{"formula": "Sn3TeSe3", "sg": "No. 11", "case": "(001) slab, 11.6 Å thick", "xc": "GGA-PBEsol", "surface energy γ [J m-2]": 0.22}